DFT results

| Crystal | Space group | System | Functional | Phonon-limited resistivity at 77 K by Ziman's formula in r2SCAN, with any correction for spin-orbit coupling [μΩ cm] |
|---|---|---|---|---|
| rhombohedral TeY₂Zn | R3̄m | spin-orbit: if heavy | the Boltzmann equation for a metal (r²SCAN, scaled by Ziman's formula, with PBEsol's spin-orbit correction) | 9.79 |
| tetragonal HfN₅Y₄ | I4 | - | the Boltzmann equation for a metal (r²SCAN, scaled by Ziman's formula, with PBEsol's spin-orbit correction) | 2.05 |
| orthorhombic NiPd₂Te₂ | Ibam | - | the Boltzmann equation for a metal (r²SCAN, scaled by Ziman's formula, with PBEsol's spin-orbit correction) | 8.76 |
| orthorhombic Cu₄Pt₃Zn | Pmmm | spin-orbit: if heavy | the Boltzmann equation for a metal (r²SCAN, scaled by Ziman's formula, with PBEsol's spin-orbit correction) | 1.28 |
| tetragonal C₄Ta₃Ti | I4/mmm | spin-orbit: if heavy | the Boltzmann equation for a metal (r²SCAN, scaled by Ziman's formula, with PBEsol's spin-orbit correction) | 2.32 |
| 1T-titanium ditelluride | P3̄m1 | - | the Boltzmann equation for a metal (r²SCAN, scaled by Ziman's formula, with PBEsol's spin-orbit correction) | 16.76 |
| orthorhombic Cu₂SnTh₂ | Cmmm | - | the Boltzmann equation for a metal (r²SCAN, scaled by Ziman's formula, with PBEsol's spin-orbit correction) | 11.48 |
| orthorhombic HfMoSi | Pnma | - | the Boltzmann equation for a metal (r²SCAN, scaled by Ziman's formula, with PBEsol's spin-orbit correction) | 5.28 |
| hexagonal Au₃Pd₂Y₃ | P6̄2m | - | the Boltzmann equation for a metal (r²SCAN, scaled by Ziman's formula, with PBEsol's spin-orbit correction) | 8.80 |
| Ta4Mo3 | C2/m | - | the Boltzmann equation for a metal (r²SCAN, scaled by Ziman's formula, with PBEsol's spin-orbit correction) | 1.49 |
| hexagonal AlAu₂Y | P6₃/mmc | - | the Boltzmann equation for a metal (r²SCAN, scaled by Ziman's formula, with PBEsol's spin-orbit correction) | 5.66 |
| hexagonal CdPb₃Zr₅ | P6₃/mcm | - | the Boltzmann equation for a metal (r²SCAN, scaled by Ziman's formula, with PBEsol's spin-orbit correction) | 18.82 |
| rhombohedral ordered Hf₁.₅Zr₀.₅C | R3̄m | - | the Boltzmann equation for a metal (r²SCAN, scaled by Ziman's formula, with PBEsol's spin-orbit correction) | 5.50 |
| rhombohedral As₂CdPb₂ | R3̄m | - | the Boltzmann equation for a metal (r²SCAN, scaled by Ziman's formula, with PBEsol's spin-orbit correction) | 19.52 |
| Sr2Au | Pnnm | - | the Boltzmann equation for a metal (r²SCAN, scaled by Ziman's formula, with PBEsol's spin-orbit correction) | 5.85 |
| PtTe | R-3m | - | the Boltzmann equation for a metal (r²SCAN, scaled by Ziman's formula, with PBEsol's spin-orbit correction) | 3.16 |